Computed values

1. LaRhGe (lanthanum rhodium germanide) (#194), (11-20) facet, t_film = 6.4 Å: optB88-vdW WF 3.6 eV
2. Pd-Au-Sn-Bi compound PdAuSnBi (#156), (11-20) facet, t_film = 6.4 Å: SCAN+rVV10 (remark: doubtful) density of states within about 0.2 eV of the Fermi energy 0.643 states/eV per atom
3. Ca-Pd-Ga compound Ca2Pd2Ga (#15), (100) facet, t_film = 4.8 Å: rev-vdW-DF2 (remark: doubtful: it includes the strain energy of another functional's geometry) surface energy 1.0 J/m²
4. NbGaF6 (Fm-3m), (001) surface, 9.0 Å film: PET-MAD-S 1.6 (machine-learned potential) surface energy 0.0 J/m²
5. GaN, (110) film, about 8 Å thick, with Al for the outermost Ga: DFT-HSE06 (remark: doubtful) computed bandgap energy 1.0 eV
6. Cd4HgS2Se3 (#8): Stillinger-Weber (force field) transverse elastic wave velocity in the polycrystal 2.308 km s⁻¹, Debye temperature from elastic constants 256.0 K
7. InGa3NAs3 (Pm), neutral Ga vacancy (next to 4 As), 32-atom cell: DFT-HSE06 density of states within about 0.4 eV of the Fermi energy 0.089 states/eV per atom
8. KAs4O6Br (#191), neutral bromine self-interstitial, periodic cell with 36 atoms: DFT-HSE06 computed largest energy gap near the Fermi level 2.627 eV, computed HOMO-LUMO energy gap ΔE_HL 1.505 eV, total spin moment per cell 1 μB, largest on-site spin moment 0.396 μB